DFT results

Compound & Symmetry & Case & Functional & Remark & Result & measured \\
\hline
(100)-oriented tetragonal hafnium dioxide surface & - & d_slab = 5.3 Å & vdW-DF-cx & - & VBM depth below vacuum 4.52 eV & - \\
yttrium orthoniobate & P2/c, no. 13 & - & PBE0@PBE & - & calculated E_g 6.11 eV & YNbO4 (C2/c): optical gap = 4.4 eV (luminescence excitation spectrum) \\
tetradymite (Bi2Te2S) & R-3m & sheet, 1 layer & optB88-vdW & - & VBM depth below vacuum 5.69 eV & - \\
In2AlP2Sb & I4mm, no. 107 & - & DFT-PBEsol & - & DOS within ~0.4 eV of E_F 0.330 states/eV per atom & - \\
(100)-oriented ordered AgCl0.6Br0.4 surface & Immm, no. 71 & d_slab = 5.9 Å & DFT-PBEsol & - & calculated smallest direct gap 0.636 eV & - \\
Cd2SbPS6 & - & atomically thin sheet & DFT-PBE & doubtful & VBM depth below vacuum 6.22 eV & - \\
ordered Sn0.0625Ge0.0625Si0.875 & R3, no. 146 & - & SevenNet-0 (machine-learned potential) & - & C44 23.22 GPa; largest normal-mode wavenumber at the simulation cell's Brillouin-zone center 389.0 1/cm; excess enthalpy over a mechanical mixture of R3 GeSi7 and R3 SnSi7 2.312 meV per atom & - \\
(11-20)-oriented GaAlNAs surface & P3m1, no. 156 & d_slab = 5.4 Å & DFT-r2SCAN & - & surface formation energy 0.45 J/m^2 & - \\
(110)-oriented tetragonal NiZn surface & - & d_slab = 9.4 Å & DFT-PBEsol & - & workfunction 4.57 eV & - \\
ReTiMo2Te8 & Pmm2 & neutral Te vacancy (next to 2 Mo and 1 Re), 24-atom cell & DFT-PBE & - & DOS within ~0.4 eV of E_F 0.627 states/eV per atom & - \\
YInN2 & P4/mmm & (110) surface, 9.5 Å film & DFT-r2SCAN & - & workfunction 3.80 eV & - \\
ScYO3 & Cm, no. 8 & - & DFT-PBEsol & - & volume 13.3 Å^3/atom & - \\
TiSnSe4 & P-3m1, no. 164 & - & revTPSS & - & DOS within ~0.4 eV of E_F 0.248 states/eV per atom & - \\
(10-10)-oriented HfZr2N3 surface & P-3m1, no. 164 & d_slab = 11.1 Å & DFT (LDA) & - & workfunction 3.56 eV & - \\
Ga5Al3N3Sb3As2 & P3m1, no. 156 & - & PBE+D2 & - & DOS within ~0.4 eV of E_F 0.203 states/eV per atom & - \\
BiSb5Se2Te7 & Cm & sheet, 1 layer & rev-vdW-DF2 & doubtful & conduction band minimum below the vacuum level 4.72 eV & - \\
(001)-oriented iron monoboride surface & Cmcm, no. 63 & d_slab = 10.3 Å & DFT-PBE & - & average nearest-neighbor distance 1.948 Å; film thickness (nucleus to nucleus) 8.771 Å; shortest interatomic distance 1.779 Å & - \\
ScAl5N6 & Cm, no. 8 & neutral vacant N site (site 2 of 6), 36-atom supercell, elemental reference states & DFT-PBEsol & - & formation energy 4.40 eV & - \\
(110)-oriented ordered W0.5Mo0.5GeSi surface & P4mm, no. 99 & d_slab = 7.0 Å & DFT-PBE & - & average nearest-neighbor distance 2.562 Å; film thickness (nucleus to nucleus) 5.093 Å; shortest interatomic distance 2.502 Å & - \\
Fe7Co5NiPt & Amm2 & - & MACE-MPA-0 (machine-learned potential) & - & formation energy per atom -0.03 eV/atom & - \\
zirconium(III) chloride & P6_3/mcm, no. 193 & P incorporated on the Cl sublattice, 1 out of 18 & r2SCAN+D3(BJ) & - & cell parameter a 6.325 Å; cell length c 6.156 Å; mean distance between the dopant and its 2 nearest neighbours 2.401 Å; change in average atomic volume 1.766 % & - \\
InAlAsSb & R3m & Se substituting for As, 1 in 7 & DFT-PBEsol & - & ΔE_sub 0.17 eV & - \\
Pt2GeSi & Pm & - & DFT-PBEsol & - & DOS within ~0.4 eV of E_F 0.258 states/eV per atom & - \\
Al2InNP2 & Pm, no. 6 & - & DFT-r2SCAN & - & volume 18.2 Å^3/atom & - \\